r2SCAN gives the (11-20) facet of calcium iridium oxide (Ca2IrO4) (P-62m) (remark: on the CaO side of (11−20), next to Ca and O) a r2SCAN dissociative adsorption energy of H2 (adjacent fragments) of -1.61 eV. r2SCAN predicts that the (100) facet of niobium gallium germanide (NbGaGe) (Fdd2) (remark: on (100), next to Ga and Nb) has a r2SCAN dissociative adsorption energy of H2 (adjacent fragments) of -0.39 eV.